Simulation summary

1. H_i in a-InGaZnO4: DD-PBE0 (remark: a learned potential made the glass; leaves out levels buried in the valence band) site-to-site standard deviation of the filled Kohn-Sham H level, q = -1 0.23 eV
2. slab model of the orthorhombic Pca21 ZrO2 (111) surface (free-standing, 5 cation layers), polarized along c, with OH⁻ and H⁺ bound to the positive and negative surfaces respectively, each at a coverage of 1 per 46 Å²: r²SCAN+rVV10 (remark: not checked against measurements) mean d(M–O_2c) at the P⁻ surface 2.01 Å, average Bader charge of O bonded to 2 cations at the negative polar face -1.28 e, mean d(M–O_3c) at the P⁻ surface 2.16 Å, average Bader charge of O bonded to 3 cations at the negative polar face -1.34 e, mean d(M–O_4c) at the P⁻ surface 2.19 Å, average Bader charge of O bonded to 4 cations at the negative polar face -1.34 e
3. gaseous ScCl2(OMe), name: dichloro(methoxo)scandium: binary-encounter-Bethe (BEB) theory on Hartree-Fock orbitals with an ωB97M-V threshold (remark: not checked against measurements; Hartree-Fock's electronic state may differ from DFT's) electron-impact TICS at 12 eV 0.131 Å², electron-impact TICS at 15 eV 1.69 Å², electron-impact TICS at 20 eV 4.85 Å², electron-impact TICS at 30 eV 9.14 Å², electron-impact TICS at 50 eV 12.7 Å², electron-impact TICS at 70 eV 13.5 Å²
4. Y,Sc-codoped polar orthorhombic (Pca2_1) HfO2 with Y on 6.25% and Sc on 6.25% of the cation sites and compensating vacancies on 3.12% of the O sites, fully relaxed Hf28Y2Sc2O62 supercell, one special quasi-random structure: PBEsol (remark: not checked against measurements) mean optical dielectric constant 5.02
5. surface reaction CH2ICHO* + O* ⟶ CH2ICO* + OH* on the Ru(0001) slab: rev-vdW-DF2 (remark: this method missed its lab check; only an estimate, as no saddle converged; a reactant or product has no intact minimum) activation barrier with respect to the separately adsorbed reactants 1.00 eV
6. amorphous In-Zn-O with In:Zn = 1:2, Zn atom (bonded to 4 O; 2.45 Å from the defect) at interstitial H (charge +1; as a hydroxyl; nearest metals Zn at 2.3 Å, Zn at 2.4 Å, In at 2.4 Å, Zn at 2.4 Å and In at 2.8 Å): r2SCAN (remark: not checked against measurements; a learned potential made the glass; without the cell's charged background, about 0.2 eV higher per unit of positive charge; with the core hole its sign may differ) Zn 1s binding energy shift without final-state effects, relative to the Zn average in the defect-free film 0.11 eV, Zn 1s binding energy shift without final-state effects, relative to the same atom in the absence of the defect 0.26 eV
7. Σ41 (540)[001] symmetric tilt grain boundary in CsCl-type IrAl: r²SCAN + Landauer transport (remark: this method missed its lab check on pure metals' clean boundaries; a lower structure may exist; the boundary changed form in its last relaxation; may not be converged) area-specific resistance 4.41 fΩ m², average electron reflection coefficient 57.8 %, ballistic Landauer conductance per unit area 0.1308 ×10¹⁵ S/m²
8. elementary step *MoI → *Mo + *I on Mo(111): r²SCAN+rVV10//rev-vdW-DF2 (remark: the same calculation in rev-vdW-DF2 missed its lab check) ETS − EIS, with the adsorbed reactant as initial state 0.33 eV
9. NbO (Pm-3m): RPBE//rev-vdW-DF2 (remark: not checked against measurements; has imaginary modes) Gf at 200 °C vs. solid Nb and O2 gas at 1 bar (harmonic) -1.612 eV per atom, Gf at 300 °C vs. solid Nb and O2 gas at 1 bar (harmonic) -1.564 eV per atom, Gf at 400 °C vs. solid Nb and O2 gas at 1 bar (harmonic) -1.518 eV per atom
10. amorphous SiO2 with 4.1 OH/nm², reaction Ru(tmm)(CO)3 → Ru(tmm)(CO)2* + CO (Ru(tmm)(CO)3 = tricarbonyl(trimethylenemethane)ruthenium) at a full inhibitor layer of benzotriazole (bound by benzotriazole + OH* → C6H4N3* + H2O; 2.1 per nm²), 1.45 nm² supercell, gas pressure 10 Pa: transition-state theory on rev-vdW-DF2//r²SCAN+rVV10 (remark: not checked against measurements; an unconfirmed saddle; one patch of a glass that a learned potential made; the slab has a lower form; with estimated vibrations) log k (base 10, k in s⁻¹) for the surface reaction from the adsorbed state at 250 °C -9.3
11. α-Al2O3 (R-3c), Ga-for-Al substitution complexed with the H interstitial, in the q = -1 charge state: r2SCAN ⟨q_Bader⟩ over 3 O atoms at 1.9 Å from the defect centre -1.59 e, net atomic charge from Bader analysis for one Al atom 2.5 Å from the center of the defect 2.52 e, ⟨q_Bader⟩ over 3 O atoms at 2.6 Å from the defect centre -1.68 e, net atomic charge from Bader analysis for one Al atom 2.9 Å from the center of the defect 2.52 e, ⟨q_Bader⟩ over 3 O atoms at 2.9 Å from the defect centre -1.63 e, ⟨q_Bader⟩ over 3 Al atoms at 3.0 Å from the defect centre 2.52 e
12. dissociative electron capture by gaseous IrF2Cl to give IrF2⁻ and atomic chlorine: B2GP-PLYP-D3(BJ)//ωB97X-D3(BJ) (remark: not checked against measurements) reaction threshold energy from thermochemistry at 0 K -0.22 eV
13. pre-reaction complex of the gas-phase reaction SiCl(CH3)3 + Si(OOH)(OSiH3)3 → Si(CH3)3(OOSi(OSiH3)3) + HCl, singlet; second reactant: a molecular model of a hydroperoxide; surface modeled: silica: ωB97X-D3(BJ) H–Cl distance (bond formed in the reaction) 2.35 Å, H-Cl MBO (bond formed on reaction) 0.08
14. amorphous HfO2 on amorphous Al2O3, O atom (bonded to 3 Hf at 2.04 to 2.21 Å; 5.0 Å from the defect's centre; 4.3 Å into the amorphous HfO2 from the interface) at an O vacancy (charge +1; spin moment 1 μB; 1.7 Å into the amorphous HfO2 from the interface) in a stack: r²SCAN ΔSCF on HSE06 geometries (remark: atoms' shifts narrowly missed their lab check; one small model of the interface; the mean of any spin-split line; includes a wider rearrangement of the stack; the carrier is trapped on other atoms nearby) EB − ⟨EB⟩ for O 1s (average taken inside the amorphous HfO2 without the defect) 0.55 eV
15. TaN(10-11) surface reaction Ta(NH)Br* → TaNBr* + H* (ε phase, N-terminated slab): harmonic transition-state theory on optB88-vdW//rev-vdW-DF2 (remark: the same calculation in rev-vdW-DF2 missed its lab check on barriers) base-10 logarithm of the forward reaction rate constant in s⁻¹ at 200 °C 5.0, base-10 logarithm of the forward reaction rate constant in s⁻¹ at 300 °C 6.4, base-10 logarithm of the forward reaction rate constant in s⁻¹ at 400 °C 7.4, log10 of the backward rate constant in site⁻¹ s⁻¹ at 300 °C and unit coverages 0.0
16. K (Cmcm), axes a < b < c: r2SCAN (remark: in the main functional it relaxed into a higher symmetry) a 4.773 Å, b-axis length 8.264 Å, lattice parameter c 15.588 Å
17. free-standing defect-free graphene with one Au adatom, at 2% biaxial tensile strain: RPBE on r²SCAN+rVV10 geometries (remark: not checked against measurements) energy barrier for passing through the monolayer from the landing site 10.22 eV
18. C–C bond cleavage (C2* → 2 C*) on the Si-terminated (10-12) surface of NbSi2: harmonic transition-state theory on r²SCAN+rVV10//rev-vdW-DF2 (remark: the same calculation in rev-vdW-DF2 missed its lab check on barriers; the saddle has no imaginary mode on a rigid slab) base-10 logarithm of the forward reaction rate constant in s⁻¹ at 200 °C -3.3, base-10 logarithm of the forward reaction rate constant in s⁻¹ at 300 °C -0.4, base-10 logarithm of the forward reaction rate constant in s⁻¹ at 400 °C 1.5, log10 of the backward rate constant in site⁻¹ s⁻¹ at 300 °C and unit coverages 2.8
19. reaction TiF4* + SiI3* → TiF3* + SiFI3* on Si-terminated C49-TiSi2(021) (axes a < c < b): harmonic transition-state theory on rev-vdW-DF2 (remark: this method missed its lab check on barriers; the surface itself rearranges; an adsorbate has partly split; further bonds break past the saddle) log10 of the forward rate constant in site⁻¹ s⁻¹ at 200 °C and unit coverages 7.8, log10 of the forward rate constant in site⁻¹ s⁻¹ at 300 °C and unit coverages 8.5, log10 of the forward rate constant in site⁻¹ s⁻¹ at 400 °C and unit coverages 9.0
20. BF3* dissociation to BF2* + F* at the (211) surface of iridium: harmonic transition-state theory on r²SCAN+rVV10//rev-vdW-DF2 (remark: the same calculation in rev-vdW-DF2 missed its lab check on barriers) base-10 logarithm of the forward reaction rate constant in s⁻¹ at 200 °C 8.9, base-10 logarithm of the forward reaction rate constant in s⁻¹ at 300 °C 9.3, base-10 logarithm of the forward reaction rate constant in s⁻¹ at 400 °C 9.7, log10 of the backward rate constant in site⁻¹ s⁻¹ at 300 °C and unit coverages 9.2, reactive sticking coefficient at 300 °C (log10) -2.2
21. the gas-phase reaction SiCl3OC(CH3)(CHC(CH3)(O)) → CH3C(O)CHCCH2 + SiCl3OH: r²SCAN-D4//PBE0-D3(BJ) (remark: the same calculation in ωB97M-V missed its lab check on main-group barriers) enthalpy of activation at 298 K for a single step 295.4 kJ mol⁻¹
22. Nb on W's site in free-standing monolayer WSe2 (2H) under 4% biaxial tension: rev-vdW-DF2 (remark: not checked against measurements) zero-charge formation energy from bcc Nb and bcc W metals -1.11 eV
23. the gas-phase reaction Ga(nBu)Cl2 → GaCl2 + nBu: a collision-limit estimate on ωB97M(2)//PBE0-D3(BJ) (remark: not checked against measurements) log10 of an upper bound on the high-pressure rate constant in s⁻¹ at 200 °C -14.1, log10 of an upper bound on the high-pressure rate constant in s⁻¹ at 300 °C -8.1, log10 of an upper bound on the high-pressure rate constant in s⁻¹ at 400 °C -3.9
24. the gas-phase dissociative electron attachment e⁻ + NbCl4(NCO) → NbCl3(NCO) + Cl⁻: ωB97M-V//ωB97X-D3(BJ) (remark: not checked against measurements) reaction threshold energy from thermochemistry at 0 K -0.75 eV